Simulation summary

With r2SCAN+rVV10, we obtain for a surface Ru atom (bonded to 9 Ru, and to O of the adsorbate; 1.2 Å below the adsorbate-free surface's top heavy atom) beside intact adsorbed tBuCOOH on Ru(0001) with a quarter monolayer of atomic oxygen adsorbed at hcp hollows in a (2×2) arrangement (areal coverage of 0.99 per square nanometer) a shortest Ru–Ru bond length of 2.57 angstrom, a d_max(Ru–Ru) of 2.72 angstrom and an interatomic distance of the Ru-O bond (substrate to adsorbate) of 2.11 angstrom.